ferroelectric Pca2_1 HfO$_{2}$(111) film sandwiched between Ru(0001) electrodes under short-circuit conditions, 6 cation planes thick, hcp Ru strained to fit the film, abrupt single-domain model, polarization counted from cubic fluorite, with 1/2 O removed and 1/2 F added for each outermost cation at its top interface, polarized toward the top interface
functional: PBEsol with a finer k-mesh on r2SCAN+rVV10 geometries
remark: the same calculation in HSE06 missed its lab check
Φ$_{n}$ (P pointing away from the interface): 1.80 eV
electron Schottky barrier height with polarization pointing toward the interface: 1.90 eV
p-type Schottky barrier with polarisation pointing away from the interface: 2.54 eV
hole Schottky barrier height with polarization pointing toward the interface: 2.44 eV

a shorted capacitor of polar (Pca21) Hf0.5Zr0.5O2 (001) between RuAl(110) electrodes, 8 cation planes thick, ordered alloy, CsCl-type RuAl strained to fit the film, abrupt single-domain model, polarization counted from cubic fluorite, with 1/2 O added for each outermost cation at its top interface, polarized toward the top interface
functional: PBEsol with a finer k-mesh on r2SCAN+rVV10 geometries
remark: the same calculation in HSE06 missed its lab check
Φ$_{n}$ (P pointing away from the interface): 1.38 eV
electron Schottky barrier height with polarization pointing toward the interface: 1.44 eV
p-type Schottky barrier with polarisation pointing away from the interface: 2.66 eV
hole Schottky barrier height with polarization pointing toward the interface: 2.59 eV

shorted metal-ferroelectric-metal structure of Pca2_1 Hf$_{0.5}$Zr$_{0.5}$O$_{2}$(001) with O-terminated IrO$_{2}$(100) as top and bottom electrodes, 8 cation planes thick, ordered alloy, rutile IrO2 strained to fit the film, abrupt single-domain model, polarization counted from cubic fluorite, with 1/2 O added for each outermost cation at its top interface, polarized toward the top interface, reached by spontaneous reversal from the opposite polarity
functional: r2SCAN+rVV10
remark: the same calculation in HSE06 missed its lab check
Φ$_{n}$ (P pointing away from the interface): 3.72 eV
electron Schottky barrier height with polarization pointing toward the interface: 2.70 eV
p-type Schottky barrier with polarisation pointing away from the interface: 0.88 eV
hole Schottky barrier height with polarization pointing toward the interface: 1.90 eV

a shorted capacitor of wurtzite Al0.67Sc0.33N (0001) between Mo(110) electrodes, 8 cation planes thick, ordered alloy with zigzag chains of the rarer cation, bcc Mo strained to fit the film, abrupt single-domain model, with 1/3 N added for each outermost cation at its top interface, polarized toward the top interface
functional: RPBE on r2SCAN+rVV10 geometries
remark: the same calculation in HSE06 missed its lab check
Φ$_{n}$ (P pointing away from the interface): 0.91 eV
electron Schottky barrier height with polarization pointing toward the interface: 1.41 eV
p-type Schottky barrier with polarisation pointing away from the interface: 2.10 eV
hole Schottky barrier height with polarization pointing toward the interface: 1.60 eV

tetragonal P4mm PbZr$_{0.5}$Ti$_{0.5}$O$_{3}$(001) slab between two TiC(001) contacts held at the same potential, 16 cation planes thick, ending in (Zr,Ti)O2 below and PbO above, ordered alloy, rock-salt TiC strained to fit the film, abrupt single-domain model, polarized away from the top interface
functional: TASK on r2SCAN+rVV10 geometries
remark: the same calculation in HSE06 missed its lab check; the electrode is strained by up to 7.7%; carriers spilled into the film in r2SCAN+rVV10, so barriers and fields reflect a pinned band edge, not the interface
Φ$_{n}$ (P pointing away from the interface): 1.80 eV
electron Schottky barrier height with polarization pointing toward the interface: 0.03 eV
p-type Schottky barrier with polarisation pointing away from the interface: 1.63 eV
hole Schottky barrier height with polarization pointing toward the interface: 3.41 eV

shorted metal-ferroelectric-metal structure of Pca2_1 Hf$_{0.5}$Zr$_{0.5}$O$_{2}$(001) with N-terminated TiN(111) as top and bottom electrodes, 8 cation planes, ordered alloy model, TiN in the rock-salt structure strained to fit the film, abrupt interfaces with a single polar domain, P counted from cubic fluorite, 1/2 O taken out for each outermost cation at the top interface, polarized toward the top interface
functional: TASK on r2SCAN+rVV10 geometries
remark: the same calculation in HSE06 missed its lab check; an electrode reconstructed
Φ$_{n}$ (P pointing away from the interface): 2.91 eV
electron Schottky barrier height with polarization pointing toward the interface: 3.09 eV
p-type Schottky barrier with polarisation pointing away from the interface: 2.46 eV
hole Schottky barrier height with polarization pointing toward the interface: 2.28 eV

ferroelectric Pca2_1 Hf$_{0.5}$Zr$_{0.5}$O$_{2}$(001) film sandwiched between Pd(110) electrodes under short-circuit conditions, 8 cation layers, ordered cation arrangement, fcc palladium pseudomorphic to the film, single ferroelectric domain, abrupt junctions, P relative to centrosymmetric cubic fluorite
functional: r2SCAN+rVV10
remark: the same calculation in HSE06 missed its lab check; an electrode reconstructed
Φ$_{n}$ (P pointing away from the interface): 2.54 eV
electron Schottky barrier height with polarization pointing toward the interface: 3.02 eV
p-type Schottky barrier with polarisation pointing away from the interface: 2.06 eV
hole Schottky barrier height with polarization pointing toward the interface: 1.59 eV

shorted metal-ferroelectric-metal structure of Pca2_1 ZrO$_{2}$(001) with Ti-terminated TiN(111) as top and bottom electrodes, 8 cation planes thick, rock-salt TiN strained to fit the film, abrupt single-domain model, polarization counted from cubic fluorite, with 1/2 O added and 1/2 H added for each outermost cation at its top interface, polarized toward the top interface
functional: LDA on r2SCAN+rVV10 geometries
remark: the same calculation in HSE06 missed its lab check
Φ$_{n}$ (P pointing away from the interface): 0.70 eV
electron Schottky barrier height with polarization pointing toward the interface: 0.58 eV
p-type Schottky barrier with polarisation pointing away from the interface: 3.15 eV
hole Schottky barrier height with polarization pointing toward the interface: 3.27 eV